Simulation summary

| Compound | System | Method | Remark | Result |
|---|---|---|---|---|
| α-cristobalite SiO<sub>2</sub>(101) with a single-silanol density of 4.9 nm⁻², plus 2.5 HCl/nm² | recoil ejection of H3O from the surface, kick along the outward normal to the group H3O as a whole, which has no covalent bonds to the surface and whose O lies 0.99 Å below the highest atom, 1.63 nm² cell at 0 K, one trajectory after a recoil of 1.678 eV, the departing fragment being the kicked atoms with any ligands that hung on them, less any that have broken away | r2SCAN molecular dynamics | may be off, as the trajectory didn't conserve energy well | force pulling the departing fragment back (at 13.3 fs) 0.46 eV/Å; force pulling the departing fragment back (at 26.8 fs) 0.47 eV/Å; force pulling the departing fragment back (at 40.48 fs) 0.63 eV/Å; force pulling the departing fragment back (at 57.08 fs) 0.33 eV/Å; force pulling the departing fragment back (at 76.22 fs) 0.95 eV/Å; force pulling the departing fragment back (at 96.54 fs) 0.01 eV/Å |
| rearranged amorphous Al<sub>2</sub>O<sub>3</sub> with F | recoil ejection of AlF from the surface, outward-normal kick to the whole AlF group incl. shared ligands, 3 Al-O and 1 F-Al bonds to the surface, Al 2.74 Å below the highest atom, 1.11 nm² cell, 0 K, one trajectory, 20.1 eV recoil, departing fragment = kicked atoms plus ligands that stayed on them, minus any that broke away | r2SCAN molecular dynamics | a learned potential made the glass | force pulling the departing fragment back (at 57.46 fs) 2.15 eV/Å; force pulling the departing fragment back (at 72.03 fs) 4.56 eV/Å; force pulling the departing fragment back (at 97.56 fs) 0.86 eV/Å; force pulling the departing fragment back (at 132.38 fs) 2.52 eV/Å |
| AlN(0001), with three F for every four top Al atoms | recoil ejection of AlF from the surface, kick along the outward normal to the group AlF as a whole with ligands that it shared with its neighbours, which has 3 Al-N and 1 F-Al bonds to the surface and whose Al lies 1.81 Å below the highest atom, 1.00 nm² cell at 0 K, one trajectory after a recoil of 13.7 eV, the departing fragment being the kicked atoms with any ligands that hung on them, less any that have broken away | r2SCAN molecular dynamics | - | force pulling the departing fragment back (at 7.24 fs) 5.57 eV/Å; force pulling the departing fragment back (at 15.16 fs) 6.75 eV/Å; force pulling the departing fragment back (at 24.25 fs) 6.23 eV/Å; force pulling the departing fragment back (at 36.52 fs) 4.99 eV/Å; force pulling the departing fragment back (at 54.69 fs) 0.29 eV/Å; force pulling the departing fragment back (at 77.36 fs) 0.74 eV/Å |
| clean amorphous HfO<sub>2</sub> after addition of HF at 15.1 nm⁻² | recoil ejection of HfF3 from the surface, centre-of-mass kick of 14.88 eV on HfF<sub>3</sub> along the outward normal, anchored by 3 Hf-F bonds, Hf 1.54 Å under the highest atom, 1.19 nm² cell, 0 K, one trajectory, fragment defined as the kicked atoms plus attached ligands, excluding any that came off | r2SCAN molecular dynamics | may be off, as the trajectory didn't conserve energy well; a learned potential made the glass | force pulling the departing fragment back (at 131.8 fs) 3.05 eV/Å; force pulling the departing fragment back (at 154.3 fs) 1.73 eV/Å; force pulling the departing fragment back (at 178.3 fs) -0.58 eV/Å; force pulling the departing fragment back (at 200.8 fs) 3.25 eV/Å |
| initially bare Al(111), then modified (added H: 1.2 per nm²) | recoil ejection of AlH from the surface, kick along the outward normal to the group AlH as a whole, which has 9 Al-Al and 2 H-Al bonds to the surface and whose Al lies 0.86 Å below the highest atom, 0.83 nm² cell at 0 K, one trajectory after a recoil of 4.734 eV, the departing fragment being the kicked atoms with any ligands that hung on them, less any that have broken away | r2SCAN molecular dynamics | - | force pulling the departing fragment back (at 80.79 fs) 1.57 eV/Å; force pulling the departing fragment back (at 99.16 fs) 0.49 eV/Å; force pulling the departing fragment back (at 122.45 fs) 0.27 eV/Å |